First-principles data

formula, symmetry, system, theory, remark, result
MnFe₅Pt₂Ni₈, P1, -, r2SCAN, -, computed energy band gap 0.00 eV
Sr₃Pd₈Au, C2/m, "neutral gold self-interstitial, 36-atom supercell, referenced to the pure elements", r2SCAN, doubtful: a label or description may not fit the structure that was computed, defect formation energy 1.40 eV
MnP-type PtSi, -, "magnesium-on-platinum substitution, 1 in every 16 substituted", r²SCAN-L, doubtful: it includes the strain energy of another functional's geometry, energy of substitution 1.51 eV
alpha-As, -, "two-dimensional crystal, 1L", rVV10, -, electron affinity 3.89 eV
InAl₆P₄As₃, R3m, "germanium-on-phosphorus substitution (site 3 of 4), 1 in every 12 substituted", BLYP, -, computed widest band gap in the vicinity of the Fermi level 1.344 eV; computed E_gap (HOMO-LUMO) 0.000 eV
In3Te4, R-3m, "Au substituting for In (site 2 of 2), 1 in 12", r2SCAN, doubtful: it includes the strain energy of another functional's geometry, energy of substitution 1.34 eV
ordered Sn₀.₂₅Ge₀.₇₅, C2/m, "neutral germanium-site vacancy (site 3 of 6), 32-atom supercell", r2SCAN, -, average outward relaxation of the first-neighbor shell around the defect -0.311 angstrom; greatest distance moved by any host atom 0.521 angstrom
ScNiPt4, Cmmm, -, PBEsol, -, N(E) within ~0.4 eV of E_F 0.818 states/eV per atom